Within r2SCAN+U, MoSr2O4 (Pbca) is found to have a zz component of the Sr electric-field-gradient tensor in its principal axis system of -5.33 ×10²¹ V/m², a Sr quadrupolar asymmetry parameter η_Q of 0.14, an abs(C_Q) for Sr of 39.3 MHz, a position of the highest-frequency peak in the strontium NQR spectrum of 6.54 MHz, a zz component of the Mo electric-field-gradient tensor in its principal axis system of -9.01 ×10²¹ V/m² and a Mo quadrupolar asymmetry parameter η_Q of 0.19.

LiCs2SbCl6 (Fm-3m) was studied in r2SCAN+rVV10, where its zz component of the Cs electric-field-gradient tensor in its principal axis system equals 0.00 ×10²¹ V/m², its zz component of the Li electric-field-gradient tensor in its principal axis system equals 0.00 ×10²¹ V/m², its zz component of the Sb electric-field-gradient tensor in its principal axis system equals 0.00 ×10²¹ V/m², its zz component of the Cl electric-field-gradient tensor in its principal axis system equals 11.1 ×10²¹ V/m², its Cl quadrupolar asymmetry parameter η_Q equals 0.00 and its abs(C_Q) for Cl equals 21.9 MHz.

Within r²SCAN, Zn2Rh3Mo (P4/mmm) is found to have a zz component of the Mo electric-field-gradient tensor in its principal axis system of 1.41 ×10²¹ V/m², a Mo quadrupolar asymmetry parameter η_Q of 0.00, an abs(C_Q) for Mo of 0.748 MHz, a position of the highest-frequency peak in the molybdenum NQR spectrum of 0.224 MHz, a zz component of the Zn electric-field-gradient tensor in its principal axis system of -0.40 ×10²¹ V/m² and a Zn quadrupolar asymmetry parameter η_Q of 0.00.

Zn3RhBa2 (Fmmm) was studied in r²SCAN, where its zz component of the Rh electric-field-gradient tensor in its principal axis system equals 5.43 ×10²¹ V/m² and its Rh quadrupolar asymmetry parameter η_Q equals 0.37.

Within r²SCAN, Ga2FeTi (P4/mmm) is found to have a zz component of the Ga electric-field-gradient tensor in its principal axis system of -7.08 ×10²¹ V/m², a Ga quadrupolar asymmetry parameter η_Q of 0.81, an abs(C_Q) for Ga of 29.3 MHz and a position of the highest-frequency peak in the gallium NQR spectrum of 16.2 MHz.

Within r²SCAN, Zr4C2As (Cmcm) is found to have a zz component of the C electric-field-gradient tensor in its principal axis system of -0.62 ×10²¹ V/m², a C quadrupolar asymmetry parameter η_Q of 0.30, a zz component of the As electric-field-gradient tensor in its principal axis system of -8.15 ×10²¹ V/m², an As quadrupolar asymmetry parameter η_Q of 0.71, an abs(C_Q) for As of 61.3 MHz and a position of the highest-frequency peak in the arsenic NQR spectrum of 33.1 MHz.

Within r²SCAN, Sr2LaAg6 (P6/mmm) is found to have a zz component of the Sr electric-field-gradient tensor in its principal axis system of 0.97 ×10²¹ V/m², a Sr quadrupolar asymmetry parameter η_Q of 0.00, an abs(C_Q) for Sr of 7.15 MHz, a position of the highest-frequency peak in the strontium NQR spectrum of 1.19 MHz, a zz component of the La electric-field-gradient tensor in its principal axis system of -2.84 ×10²¹ V/m² and a La quadrupolar asymmetry parameter η_Q of 0.00.

C16H17NSi (P21/m) was studied in r2SCAN+rVV10, where its zz component of the N electric-field-gradient tensor in its principal axis system equals -9.15 ×10²¹ V/m², its N quadrupolar asymmetry parameter η_Q equals 0.25, its abs(C_Q) for N equals 4.52 MHz, its position of the highest-frequency peak in the nitrogen NQR spectrum equals 3.67 MHz, its zz component of the Si electric-field-gradient tensor in its principal axis system equals -1.43 ×10²¹ V/m² and its Si quadrupolar asymmetry parameter η_Q equals 0.95.